First-principles data

Formula, Method, Result
cubic CaS(100) with a L21 Co2FeAl(100) overlayer, r²SCAN+rVV10, minimum atom–atom distance between film and substrate 2.49 Å; interface dipole Δ 1.51 eV
Pbam Ru5Si3(100) on P-3m1 MgBr2(0001), r²SCAN+rVV10, minimum atom–atom distance between film and substrate 2.67 Å; interface dipole Δ 1.01 eV
"cubic Li3Sb(110) with a hexagonal VB2(10-12) overlayer, fit 2", r²SCAN+rVV10, minimum atom–atom distance between film and substrate 2.24 Å; interface dipole Δ 0.183 eV
"cubic GaSb(111)B with a trigonal Ti3O(0001) overlayer, fit 2", r²SCAN+rVV10, minimum atom–atom distance between film and substrate 2.70 Å; interface dipole Δ -0.316 eV
tetragonal CdGeAs2(110) with a hexagonal YGa2(10-11) overlayer, r²SCAN+rVV10, minimum atom–atom distance between film and substrate 2.45 Å; interface dipole Δ -0.277 eV
half-Heusler LiZnP(110) with a hexagonal Cr2AlC(10-10) overlayer, r²SCAN+rVV10, minimum atom–atom distance between film and substrate 2.08 Å; interface dipole Δ 0.798 eV
rhombohedral B6As(10-11) with a cubic RuAl(110) overlayer, r²SCAN+rVV10, minimum atom–atom distance between film and substrate 2.31 Å; interface dipole Δ -1.28 eV
P63/mcm Nb5N6(10-12) on P-31m PbSb2O6(10-11), r²SCAN+rVV10, minimum atom–atom distance between film and substrate 1.96 Å; interface dipole Δ -1.43 eV
"Pbcn Mo2C(010) on P42/mnm TiO2(110), fit 2", r²SCAN+rVV10, minimum atom–atom distance between film and substrate 1.98 Å; interface dipole Δ -0.739 eV
R32 Ni3Se2(10-11) on R-3m CuAlO2(01-12), r²SCAN+rVV10, minimum atom–atom distance between film and substrate 2.16 Å; interface dipole Δ 0.390 eV
rhombohedral LaAlO3(01-12) with a tetragonal WO3(001) overlayer, r²SCAN+rVV10, minimum atom–atom distance between film and substrate 1.91 Å
trirutile ZnSb2O6(100) with a marcasite-type NiSb2(101) overlayer, r²SCAN+rVV10, minimum atom–atom distance between film and substrate 1.96 Å; interface dipole Δ -1.65 eV
rock-salt CdO(100) with a rutile RuO2(100) overlayer, r²SCAN+rVV10, minimum atom–atom distance between film and substrate 1.93 Å; interface dipole Δ 1.31 eV
Im-3m Mo(110) on Ibam SiS2(010), r²SCAN+rVV10, minimum atom–atom distance between film and substrate 2.43 Å; interface dipole Δ 0.232 eV
cubic CuI(110) with a fcc Pt(111) overlayer, r²SCAN+rVV10, minimum atom–atom distance between film and substrate 2.48 Å; interface dipole Δ 1.25 eV
Fm-3m Au(111) on P63/m Nb3Te4(10-10), r²SCAN+rVV10, minimum atom–atom distance between film and substrate 2.70 Å